Computed values

Q: What does rev-vdW-DF2 give for an ordered monolayer of the carboxylic acid C7H5F9O2 (R-COOH → RCOO* + ½ H2, R = 1H,1H,2H,2H-perfluorohexyl) on clean Co(0001) single-crystal surface (3.17 molecules per nm², 1 per cell) (remark: this kind of calculation missed its lab check)?
A: The adlayer thickness from the outermost atom of the uncoated surface to that of the adsorbates, disregarding hydrogen is 9.3 Å.

Q: What does rev-vdW-DF2 give for an ordered monolayer of the carboxylic acid C8H8O2 (R-COOH → RCOO* + ½ H2, R = benzyl) on bare Ag(111) (3.47 molecules per nm², 1 per cell) (remark: this kind of calculation missed its lab check)?
A: The adlayer thickness from the outermost atom of the uncoated surface to that of the adsorbates, disregarding hydrogen is 6.5 Å.

Task: estimate the rev-vdW-DF2 result for an ordered monolayer of the phosphonic acid C11H23O3P (R-PO(OH)2 → RPO3H* + H*, R = undec-10-enyl, H* on a surface anion) on unfunctionalized GaN(10-10) (4.06 molecules per nm², 2 per cell) (remark: this kind of calculation missed its lab check; protons moved, so the layer isn't quite the equation's product).
Answer: adlayer thickness from the outermost atom of the uncoated surface to that of the adsorbates, disregarding hydrogen 13.3 Å

Task: estimate the rev-vdW-DF2 result for an ordered monolayer of the sulfonic acid C18H38O3S (R-SO3H → RSO3* + ½ H2, R = octadecyl) on clean Rh(111) single-crystal surface (4.6 molecules per nm², 2 per cell) (remark: this kind of calculation missed its lab check).
Answer: adlayer thickness from the outermost atom of the uncoated surface to that of the adsorbates, disregarding hydrogen 20.8 Å

Q: What does rev-vdW-DF2 give for an ordered monolayer of the sulfonic acid C10H5F17O3S (R-SO3H → RSO3* + H*, R = 1H,1H,2H,2H-perfluorodecyl, H* on a surface anion) on clean rutile GeO2(110) (2.8 molecules per nm², 1 per cell) (remark: this kind of calculation missed its lab check; sensitive to the slab's thickness)?
A: The adlayer thickness from the outermost atom of the uncoated surface to that of the adsorbates, disregarding hydrogen is 11.8 Å.

Q: What does rev-vdW-DF2 give for an ordered monolayer of the thiol C6H6S (R-SH → RS* + H*, R = phenyl, H* on a surface anion) on clean rutile TiO2(110) (5.23 molecules per nm², 2 per cell) (remark: this kind of calculation missed its lab check; sensitive to the slab's thickness; not every molecule is bonded to the surface; protons moved, so the layer isn't quite the equation's product)?
A: The adlayer thickness from the outermost atom of the uncoated surface to that of the adsorbates, disregarding hydrogen is 5.6 Å.

Q: What does rev-vdW-DF2 give for an ordered monolayer of the thiol C11H24S (R-SH → RS* + ½ H2, R = undecyl) on clean Ta(110) single-crystal surface (3.72 molecules per nm², 2 per cell) (remark: this kind of calculation missed its lab check)?
A: The adlayer thickness from the outermost atom of the uncoated surface to that of the adsorbates, disregarding hydrogen is 11.9 Å.

Q: What does rev-vdW-DF2 give for an ordered monolayer of the thiol C2H6S (R-SH → RS* + ½ H2, R = ethyl) on clean Ir(111) single-crystal surface (4.49 molecules per nm², 2 per cell) (remark: this kind of calculation missed its lab check)?
A: The adlayer thickness from the outermost atom of the uncoated surface to that of the adsorbates, disregarding hydrogen is 4.0 Å.

Task: estimate the rev-vdW-DF2 result for an ordered monolayer of the sulfonic acid C18H38O3S (R-SO3H → RSO3* + ½ H2, R = octadecyl) on unfunctionalized TiN(100) (4.48 molecules per nm², 2 per cell) (remark: this kind of calculation missed its lab check).
Answer: adlayer thickness from the outermost atom of the uncoated surface to that of the adsorbates, disregarding hydrogen 20.8 Å

Q: What does rev-vdW-DF2 give for an ordered monolayer of the carboxylic acid C7H6O2 (R-COOH → RCOO* + ½ H2, R = phenyl) on bare WC(0001), ending in W (4.55 molecules per nm², 2 per cell) (remark: this kind of calculation missed its lab check)?
A: The adlayer thickness from the outermost atom of the uncoated surface to that of the adsorbates, disregarding hydrogen is 6.9 Å.

Task: estimate the rev-vdW-DF2 result for an ordered monolayer of the phosphonic acid C12H24F3O3P (R-PO(OH)2 → RPO3H* + ½ H2, R = 12,12,12-trifluorododecyl) on clean Cu(100) single-crystal surface (4.51 molecules per nm², 2 per cell) (remark: this kind of calculation missed its lab check).
Answer: adlayer thickness from the outermost atom of the uncoated surface to that of the adsorbates, disregarding hydrogen 16.2 Å

Task: estimate the rev-vdW-DF2 result for an ordered monolayer of the phosphonic acid C6H6F9O3P (R-PO(OH)2 → RPO3H* + H*, R = 1H,1H,2H,2H-perfluorohexyl, H* on a surface anion) on clean monoclinic ZrO2(-111) (3.38 molecules per nm², 3 per cell) (remark: this kind of calculation missed its lab check).
Answer: adlayer thickness from the outermost atom of the uncoated surface to that of the adsorbates, disregarding hydrogen 9.3 Å

Task: estimate the rev-vdW-DF2 result for an ordered monolayer of the phosphonic acid C6H7O3P (R-PO(OH)2 → RPO3H* + ½ H2, R = phenyl) on bare RuAl(110) (3.99 molecules per nm², 2 per cell) (remark: this kind of calculation missed its lab check; r2SCAN+rVV10's magnetism here may be an artefact).
Answer: adlayer thickness from the outermost atom of the uncoated surface to that of the adsorbates, disregarding hydrogen 6.9 Å

Q: What does rev-vdW-DF2 give for an ordered monolayer of the sulfonic acid C4H10O3S (R-SO3H → RSO3* + H*, R = butyl, H* on a surface anion) on bare tetragonal SrTiO3(001), TiO2-ended (2.2 molecules per nm², 2 per cell) (remark: this kind of calculation missed its lab check)?
A: The adlayer thickness from the outermost atom of the uncoated surface to that of the adsorbates, disregarding hydrogen is 4.8 Å.

Q: What does rev-vdW-DF2 give for an ordered monolayer of the phosphonic acid C4H11O3P (R-PO(OH)2 → RPO3H* + ½ H2, R = butyl) on clean Re(0001) single-crystal surface (3.81 molecules per nm², 1 per cell) (remark: this kind of calculation missed its lab check)?
A: The adlayer thickness from the outermost atom of the uncoated surface to that of the adsorbates, disregarding hydrogen is 6.7 Å.

Task: estimate the rev-vdW-DF2 result for an ordered monolayer of the carboxylic acid C9H18O2 (R-COOH → RCOO* + ½ H2, R = octyl) on clean Pd(111) single-crystal surface (4.36 molecules per nm², 2 per cell) (remark: this kind of calculation missed its lab check; r2SCAN+rVV10's magnetism here may be an artefact).
Answer: adlayer thickness from the outermost atom of the uncoated surface to that of the adsorbates, disregarding hydrogen 10.5 Å